Simulation summary

Task: estimate the r²SCAN+D3(BJ) result for a Pd-on-Nb substitution in 1T-niobium disulfide (1 out of 9).
Answer: unit-cell edge length a 3.402 Å, c-axis lattice parameter 5.799 Å, mean dopant–neighbour distance over the 6 closest atoms 2.400 Å and change in cell volume per atom 0.575 %

Task: estimate the B3LYP result for Cd₂HgZn₃Se₆ in P3m1.
Answer: computed largest spacing between adjacent energy levels near the Fermi level 1.400 eV and computed gap between the highest occupied and lowest unoccupied levels 1.400 eV

Q: What does HSE06 give for the (11-20) surface of Sc4C2SbTe in P-6m2 (5.2 Å film) (remark: doubtful)?
A: The work function Φ is 3.65 eV.

Task: estimate the r2SCAN result for the (001) surface plane of NaMoF₆ in Fm3̄m (film thickness 8.4 Å).
Answer: E_vac − E_CBM 5.46 eV

Task: estimate the PBEsol result for the (010) surface plane of SrLaIr₂Ge₄ in Amm2 (film thickness 6.6 Å).
Answer: density of electronic states g(E) within roughly 0.2 eV on either side of the Fermi level 0.701 states/eV per atom

Q: What does MS1 give for CaMgNbN₃ in C2 (remark: doubtful: the cell and its end members may not have kept one structure)?
A: The ΔH_mix relative to Ca₂NbN₃ (C2/c) and Mg₂NbN₃ (C2/c) is 79.03 meV atom⁻¹.

Q: What does MACE-MPA-0 (machine-learned potential) give for PdAgO₂ in C2/m?
A: The mean atomic volume is 14.5 Å3/atom.

Task: estimate the PBEsol result for V6Mo in R-3.
Answer: density of electronic states g(E) within roughly 0.2 eV on either side of the Fermi level 1.431 states/eV per atom, polycrystalline shear modulus in the Voigt-Reuss-Hill approximation 51.95 GPa, Hill-averaged Young's modulus 144.0 GPa, C11 270.2 GPa, C12 172.2 GPa and C13 181.3 GPa

Q: What does r2SCAN give for Cs₆Na₂Pb₇Sb in P1 (near configuration) (remark: doubtful)?
A: The defect pairing energy (negative when pairing is favourable) is -0.230 eV.

Task: estimate the r2SCAN result for Mg2CdN2 in I4/mmm.
Answer: mean atomic volume 12.9 Å3/atom

Task: estimate the PBEsol result for Hf3AuCu2Zn3 in P31m.
Answer: density of electronic states g(E) within roughly 0.4 eV on either side of the Fermi level 0.596 states/eV per atom

Task: estimate the PET-MAD-S 1.6 (machine-learned potential) result for Rb₂GeClI₃ in Immm.
Answer: polycrystalline shear modulus in the Voigt-Reuss-Hill approximation 8.09 GPa, Hill-averaged Young's modulus 20.84 GPa, Γ-point frequency of the computational cell's topmost phonon branch 104.7 cm-1, Poisson's ratio (Voigt–Reuss–Hill average) 0.287, aggregate compressional wave velocity V_P 2.655 km/s and transverse acoustic velocity v_T in polycrystalline form 1.450 km/s

Q: What does r²SCAN+D3(BJ)-ATM give for the (101̄0) surface plane of Ti₆N₂O in P3̄1m (film thickness 4.5 Å)?
A: The surface energy σ is 3.04 J/m².

Task: estimate the PBEsol result for Hg substituting for Ga in L12 Fe3Ga in Pm-3m (25% Hg).
Answer: density of electronic states g(E) within roughly 0.4 eV on either side of the Fermi level 0.746 states/eV per atom, electron spin polarization in an energy window around E_F -22.74 %, cell spin magnetic moment 28.04 μB and maximum spin magnetic moment on a single atom 2.397 μB

Task: estimate the r²SCAN+rVV10 result for an ultrathin sheet of SnSbTe₃ in P2₁/m (layer count 1).
Answer: density of electronic states g(E) within roughly 0.2 eV on either side of the Fermi level 0.435 states/eV per atom

Q: What does rVV10 give for a neutral H vacancy (site 4 of 4) in H4MnPO5F in P-1 (24-atom cell)?
A: The cell spin magnetic moment is 9 μB and the maximum spin magnetic moment on a single atom is 4.304 μB.

Task: estimate the SevenNet-0 (machine-learned potential) result for the (100) surface plane of TiTa in Cmmm (film thickness 6.9 Å).
Answer: surface energy σ 2.02 J/m²

Q: What does HSEsol give for a neutral Ru-on-Y antisite defect in YRuPO in P4/nmm (supercell of 32 atoms) (remark: doubtful: the run may have ended in a false, metastable or unconverged electronic or spin state)?
A: The density of electronic states g(E) within roughly 0.4 eV on either side of the Fermi level is 0.210 states/eV per atom.

Task: estimate the PBEsol+D3(BJ) result for Sn substituting for Si (site 2 of 3) in Si6CGe5 in C2 (1 in 24).
Answer: computed gap between the highest occupied and lowest unoccupied levels 0.186 eV

Q: What does MS0 give for BaMg₆Zn₄ in P6̄m2?
A: The density of electronic states g(E) within roughly 0.4 eV on either side of the Fermi level is 0.399 states/eV per atom.

Q: What does r²SCAN+rVV10 give for a Ca-on-Ba substitution in Ba₃MnN₃ in P6₃/m (1 out of 12) (remark: doubtful: the cells may be in different spin or electronic states, so their differences needn't come from the stated change)?
A: The density of electronic states g(E) within roughly 0.4 eV on either side of the Fermi level is 0.356 states/eV per atom, the electron spin polarization in an energy window around E_F is 62.42 %, the cell spin magnetic moment is 4.148 μB and the maximum spin magnetic moment on a single atom is 1.182 μB.

Task: estimate the PET-OMat-S (machine-learned potential) result for LaMnAl₃ in Pm3̄m.
Answer: polycrystalline shear modulus in the Voigt-Reuss-Hill approximation 57.81 GPa, Hill-averaged Young's modulus 141.2 GPa, C11 231.8 GPa, C12 10.80 GPa, C44 36.30 GPa and Poisson's ratio (Voigt–Reuss–Hill average) 0.221

Task: estimate the r2SCAN result for TaW₆Al in P4/mmm.
Answer: density of electronic states g(E) within roughly 0.4 eV on either side of the Fermi level 0.661 states/eV per atom

Task: estimate the PBEsol result for the (100) surface plane of LaPd₄Sn₂ in P4₂/mnm (film thickness 4.0 Å).
Answer: nearest-neighbor distance averaged over all atoms 2.686 Å, distance between the top and bottom atomic planes of the slab 3.439 Å and smallest interatomic separation 2.559 Å

Q: What does PBEsol give for V substituting for Sc (next to 3 Se) in Sc7Co2Se2 in Imm2 (1 in 21)?
A: The density of electronic states g(E) within roughly 0.4 eV on either side of the Fermi level is 0.807 states/eV per atom, the electron spin polarization in an energy window around E_F is -4.33 %, the cell spin magnetic moment is 0.561 μB and the maximum spin magnetic moment on a single atom is 1.534 μB.

Q: What does HSE06 give for the neutral Al vacancy (site 1 of 2) in InAl₂BP₄ in Pm (supercell of 32 atoms)?
A: The computed largest spacing between adjacent energy levels near the Fermi level is 0.394 eV and the computed gap between the highest occupied and lowest unoccupied levels is 0.000 eV.

Task: estimate the PET-OMat-S (machine-learned potential) result for Ta₇Nb₇V₇C₁₂P₂ in P1 (near configuration).
Answer: defect pairing energy (negative when pairing is favourable) -0.787 eV

Task: estimate the r2SCAN result for BaSrCu₆O₈ in Immm.
Answer: density 5.409 g/cm^3, nearest-neighbor distance averaged over all atoms 2.021 Å, unit-cell edge length a 5.487 Å, unit cell dimension b 7.517 Å, c-axis lattice parameter 10.93 Å and average distance from Ba to its 8 nearest neighbors 2.797 Å

Q: What does HSE06 give for the (100) surface plane of Co₄PtNi₈ in C2/m (film thickness 7.8 Å)?
A: The magnetization M is 1.19 Bohr magnetons per atom.

Q: What does mBEEF give for the (100) surface of LaIrPtSi2 in P4/nmm (8.4 Å film) (remark: doubtful: it includes the strain energy of another functional's geometry)?
A: The surface energy σ is 1.58 J/m².

Task: estimate the HSE06 result for the (11-20) surface of AcGaF6 in R-3m (3.6 Å film).
Answer: computed band gap 7.96 eV

Task: estimate the r2SCAN result for the (112̄0) surface plane of Co₂Ag₂Cu in R3m (film thickness 6.6 Å).
Answer: magnetization M 0.78 Bohr magnetons per atom